Simulation summary

Cl2 Si1 Sr3 (010) surface in Immm, #71, 13.2 Å film | r2SCAN+D3(BJ) | surface energy per unit area: 0.33 J/m2
Cd4 S5 Zn1 (11-20) surface in R3m, #160, 8.1 Å film | r2SCAN+D4+SOC (remark: doubtful: it includes the strain energy of another functional's geometry) | surface energy per unit area: 0.52 J/m2
purple gold (AuAl2), (311)-oriented surface, 9.1 Å film | PBEsol | surface energy per unit area: 1.64 J/m2
Co2 Ta1 Ti1 (110) surface in P4/mmm, #123, 4.0 Å film | HSE06 (remark: doubtful: it includes the strain energy of another functional's geometry) | surface energy per unit area: 2.46 J/m2
Ca1 P4 (010) surface in P21/c, #14, 10.3 Å film | LDA (remark: doubtful: it includes the strain energy of another functional's geometry) | surface energy per unit area: 0.93 J/m2
Cr2 N1 Rh1 (11-20) surface in R3m, #160, 5.4 Å film | HSE06 (remark: doubtful: it includes the strain energy of another functional's geometry) | surface energy per unit area: 2.30 J/m2
Fe1 Ge1 Rh2 (100) surface in I4/mmm, #139, 7.9 Å film | PBEsol | surface energy per unit area: 2.10 J/m2
Al1 Pd6 Sn2 (10-10) surface in P-62m, #189, 18.2 Å film | SG4 (remark: doubtful: it includes the strain energy of another functional's geometry) | surface energy per unit area: 1.45 J/m2